First-principles data

Within r²SCAN+rVV10//rev-vdW-DF2, the reaction Rh(acac)(cod)* → Rh(cod)* + acac* on Rh(111) precovered with 5.1 O per nm² (1.57 nm² cell, acac: acetylacetonate, cod: 1,5-cyclooctadiene) (remark: the same calculation in rev-vdW-DF2 missed its lab check on clean surfaces' barriers; DFT didn't follow the whole path; the slab's lower magnetic state isn't used) is found to have an activation barrier from the adsorbed reactant of 0.38 eV and an energy of the transition state relative to the gas-phase reactant of -2.30 eV.
Within r²SCAN+rVV10//rev-vdW-DF2, the elementary step CH2CHCCH* + * → CHCHCCH* + H* on Ir(100) (remark: the same calculation in rev-vdW-DF2 missed its lab check) is found to have an activation barrier from the adsorbed reactant of 0.24 eV and an energy of the transition state relative to the gas-phase reactant of -4.77 eV.
Within RPBE//rev-vdW-DF2, the reaction MoO(acac)2* → MoO(acac)* + acac* on Mo(111) (acac: acetylacetonate) (remark: the saddle has no imaginary mode on a rigid slab; the barrier may be far too high, as the path may not begin at the reactant's lowest pose; DFT didn't follow the whole path) is found to have an activation barrier from the adsorbed reactant of 0.55 eV.
the reaction Ru(cymene)(chd)* → Ru(cyclo[C(CH(CH2)(CH3))CHCHC(CH3)CHCH])(chd)* + H* on Ru(10-15) precovered with 11.8 H per nm² (1.69 nm² cell, chd: 1,3-cyclohexadiene, cymene: p-cymene) was studied in rev-vdW-DF2 (remark: this method missed its lab check on clean surfaces' barriers; an adsorbate's ring lies on the surface, and has nearly left its metal; an adsorbed state may be short-lived; it may split as it lands; the barrier may be far too high, as the path may not begin at the reactant's lowest pose), where its activation barrier from the adsorbed reactant equals 1.13 eV.